Computed values

Formula  Space group  System  Theory  Average volume per atom [Å^3/atom]
CuInSnTe4  I-4  -  MACE-MPA-0 (machine-learned potential)  34.0
MgSnSe2  R-3m  at 2 GPa  DFT-LDA  22.7